First-principles data

Ru5B2P (No. 140) by r2SCAN -> net spin moment 0.0 μB/atom